reaction CH3C(O)OOH + SiH2(OH)(GeH3) → CH3COOH + SiH2(OH)(OGeH3) in aqueous solution, 1 M undissociated species in pure water, implicit solvent only by ωB97M-V/C-PCM//B3LYP-D4 (remark: checked against only a few measurements) => ΔG of reaction (25 °C) -460.0 kJ/mol
the reaction Al(CH3)I2* → AlI2* + CH3* on Al-terminated Al3Ta(110) by rev-vdW-DF2 (remark: this method missed its lab check; the saddle has no imaginary mode on a rigid slab) => barrier height from the adsorbed reactant to the transition state 0.67 eV, apparent activation energy relative to the gas-phase reactant -1.52 eV
reaction Ru(dmbd)(CO)3* → Ru(CH3C(CH)C(CH2)CH3)(CO)3* + H* on Ru/Si-terminated CsCl-type RuSi(110), dmbd: 2,3-dimethylbutadiene by r²SCAN+rVV10//rev-vdW-DF2 (remark: the same calculation in rev-vdW-DF2 missed its lab check; the barrier may be too low, as DFT didn't follow the whole path) => barrier height from the adsorbed reactant to the transition state 1.09 eV, apparent activation energy relative to the gas-phase reactant 0.09 eV
H-covered Si(001)-2×1, strained by −3.0% in its plane, neutral Sb atom on Si's site, 2.22 nm² cell by r²SCAN+rVV10 (remark: this method missed its lab check; a state is metallic, and so sensitive to the k-mesh) => segregation energy from the ninth atomic layer to the sixth atomic layer (negative if favourable) 0.01 eV, segregation energy from the ninth atomic layer to the top atomic layer, with that site's H gone to the gas as ½ H2 (negative if favourable) -1.30 eV
gaseous NbO, name: niobium monoxide by ωB97M-V//ωB97X-D3(BJ) (remark: not checked against measurements) => vertical ionization potential 7.02 eV, vertical electron affinity (VEA) 1.14 eV, AEA 1.16 eV, vertical detachment energy (VDE) of the anion 1.18 eV
the reaction cyclo[CH2CH2CH2CH2CH]* → cyclo[CH2CH2CH2CHCH]* + H* on Si-terminated IrSi(011) (axes b < a < c) by r²SCAN+rVV10//rev-vdW-DF2 (remark: the same calculation in rev-vdW-DF2 missed its lab check) => barrier height from the adsorbed reactant to the transition state 1.01 eV
gallium mononitride, N_Ga, charge -1, spin 1/2, about Cs symmetry, nucleus: Ga with 4 N at 1.85 to 1.97 Å, 3.65 Å from the atom with the most spin, mean of 2 alike by DD-PBE0 on HSE06 geometries (remark: the isotropic part lacks core polarization) => ⁶⁹Ga isotropic hyperfine coupling -9.57 MHz, anisotropic part (A∥ − a_iso)/2 of the ⁶⁹Ga hyperfine interaction -0.41 MHz
CH3OH + Cl → CH3O + HCl reaction with all species adsorbed on Rh(111) by rev-vdW-DF2 (remark: this method missed its lab check; only an estimate, as no saddle converged) => E_act vs. separately adsorbed reactants 1.53 eV